Simulation summary

Within LDA+SOC, MoAl in P4/nmm is found to have a N(E) within ~0.2 eV of EF of 0.492 states/eV per atom and an average vF of 4.193 10⁵ m/s.
Within HSE06 hybrid DFT, a neutral Rb vacancy in Rb2AgAuH6 in I4/mmm (40-atom cell) is found to have a computed widest band gap in the vicinity of the Fermi level of 2.777 eV and a computed energy gap between occupied and unoccupied states of 0.000 eV.
Within HSE12s, the Ir2NiO6 (001) surface in P42/mnm (13.9 Å slab) (remark: doubtful: it includes the strain energy of another functional's geometry) is found to have a γ_surf of 1.60 J m⁻².
A tellurium atom occupying a chlorine lattice site (Te_Cl) in PdSe6Cl2 in P21/c (with 12.5% tellurium) was studied in r2SCAN+D3(BJ), where its net magnetic moment of the simulation cell (spin only) equals 1 μB and its largest local magnetic moment (spin contribution) equals 0.304 μB.
the BaCa3Pd (10-10) surface in P63/mmc (14.1 Å slab) was studied in optB88-vdW (remark: doubtful: it includes the strain energy of another functional's geometry), where its γ_surf equals 0.43 J m⁻².
the ZrAg2 (100) surface in I4/mmm (7.0 Å slab) was studied in HSEsol, where its electron work function equals 3.72 eV.
Within DFT (PBEsol), Lu3InO6 in R-3 is found to have an electron effective mass m* of 0.38 mₑ.
Within DFT (PBEsol), the Ag2Cu3 (100) surface in P4/mmm (4.2 Å slab) is found to have a γ_surf of 1.52 J m⁻².